Calculated properties

| crystal | space group | method | remark | formation enthalpy [eV atom⁻¹] |
|---|---|---|---|---|
| W2MoS3Se3 | Cm | PET-OMat-S+D3(BJ) (machine-learned potential) | - | -0.79 |
| SnPb3Ge2Si2 | Fmm2 | PET-OMAD-S (machine-learned potential) | doubtful: it relaxed to a cell whose proportions differ from the given one's by over 8% | 0.26 |